At the OFR2 level, AlInGa₆Te₆Se₂ [#8] (remark: doubtful: it includes the strain energy of another functional's geometry) shows an InGa₃Te₃Se–AlGa₃Te₃Se mixing energy (P3m1 endmembers as reference) of -5.177 meV per atom.